We ran r2SCAN on Ba₂Au₅Zn₃ (space group Ibam) and found that its net magnetic moment is 0.00 μB/atom.

When Ho₂SeS₂ (space group Fddd) is calculated with HSE06 (remark: 4f moments left out), the net magnetic moment is 0.00 μB/atom.

When BaLa₅Bi₆ (space group C2/m) is calculated with r2SCAN+rVV10, the net magnetic moment is 0.00 μB/atom.

When SiTe (space group Cmc21) is calculated with r2SCAN+rVV10, the net magnetic moment is 0.00 μB/atom.

When Nb₂Ru₃Cd (space group P4/mmm) is calculated with r2SCAN, the net magnetic moment is 0.00 μB/atom.

When anti-Ruddlesden–Popper Ca₄As₂O (space group I4/mmm) is calculated with r2SCAN+rVV10, the net magnetic moment is 0.00 μB/atom.

We ran r2SCAN on AcH₂ (actinium dihydride) (space group Fm3̄m) and found that its net magnetic moment is 0.00 μB/atom.

When TaO (space group Pm-3m) is calculated with r2SCAN, the net magnetic moment is 0.00 μB/atom.

We ran r2SCAN on SmNiSb₂ (space group P4/nmm) (remark: 4f moments left out) and found that its net magnetic moment is 0.00 μB/atom.

When Mg₂CdWO₆ (space group P2₁) is calculated with r2SCAN, the net magnetic moment is 0.00 μB/atom.

When K₂SnSe₃ (space group P1̄) is calculated with r2SCAN, the net magnetic moment is 0.00 μB/atom.

We ran r2SCAN on Zr₂MnFe₃ (space group R3̄m) and found that its net magnetic moment is 1.18 μB/atom.